formula; symmetry; system; functional; remark; substitution energy [eV]
TiVPt3Si5; P3m1; iron dopant on a platinum site (site 3 of 3), 1 in 9; vdW-DF-C09; doubtful: it includes the strain energy of another functional's geometry; -0.47
LaAuGe; P-6m2; As substituting for Ge, 1 in 12; HSE06; -; -0.83
Sr2Zn4AlSn3; P-4m2; sodium dopant on a strontium site, 1 in 8; HSE06; -; 1.56
TaNb2W4Mo; Pmmm; zirconium dopant on a niobium site, 1 in 8; PET-MAD-S 1.6 (machine-learned potential); -; 0.43
Sc5FeZn4; P4/mmm; aluminum dopant on a zinc site (next to 8 Sc and 6 Zn), 1 in 16; r2SCAN; -; -0.14
molybdenum phosphide (MoP); P-6m2; zinc dopant on a molybdenum site, 1 in 27; PET-MAD-S 1.6 (machine-learned potential); -; 2.39
MoCr7; R-3m; vanadium dopant on a chromium site (site 3 of 3), 1 in 28; PBEsol; -; -0.43
braggite PdPt3S4; -; bismuth dopant on a sulfur site, 1 in 16; LDA; doubtful: it includes the strain energy of another functional's geometry; 2.78
PbO2; Pnma; Pd substituting for Pb, 1 in 8; PET-OMat-S (machine-learned potential); -; 1.69
Mg2CdHgSe4; I-42m; tellurium dopant on a selenium site, 1 in 16; PET-OMat-S (machine-learned potential); -; 0.55
Mg3La3AuIn2; P31m; aluminum dopant on an indium site, 1 in 12; PET-OMat-S (machine-learned potential); -; 0.37
Ti2WCuAl8; Amm2; Fe substituting for Al (next to 8 Al, 1 Cu, 2 Ti and 1 W), 1 in 24; SOGGA11; doubtful: it includes the strain energy of another functional's geometry; -0.17
RbTl2InBr4; P2/m; Pb substituting for Tl (site 1 of 2), 1 in 8; r2SCAN+SOC; doubtful: it includes the strain energy of another functional's geometry; 1.40
Ba4SrAu; P21/m; gallium dopant on a gold site, 1 in 4; PET-OMat-S (machine-learned potential); -; 0.88
inverse Heusler Fe2CoAl; -; germanium dopant on an aluminum site, 1 in 8; r2SCAN; doubtful; 0.43
HfSn4Se10; C2/m; antimony dopant on a selenium site (site 4 of 5), 1 in 20; r2SCAN+D3(BJ); -; 1.78
kesterite Cu2ZnSnSe4; I-4; Zr substituting for Sn, 1 in 5; r2SCAN; -; -2.34
Nb2WMo4; R3m; tin dopant on a niobium site (site 1 of 2), 1 in 8; MACE-MPA-0 (machine-learned potential); -; 1.10
CaAg2In2; Fmmm; magnesium dopant on an indium site (5-fold site), 1 in 12; PBEsol; -; 0.31
Hf3Ta4NbC8; P2/m; silicon dopant on a carbon site (next to 3 Hf, 1 Nb and 2 Ta), 1 in 16; HSE06; doubtful: it includes the strain energy of another functional's geometry; 4.01
M'-YTaO4; P2/c; In substituting for Ta, 1 in 4; SevenNet-l3i5 (machine-learned potential); -; 8.90
Mg3PtAl3Ge2; P-62m; lead dopant on a germanium site, 1 in 6; MS-PBEl; doubtful: it includes the strain energy of another functional's geometry; 0.93
aluminum nitride (AlN); -; germanium dopant on a nitrogen site, 1 in 24; PET-OMat-S (machine-learned potential); -; 7.98
Ir2Zn2Ga; P4/mbm; aluminum dopant on a zinc site, 1 in 12; HSE06; -; -0.83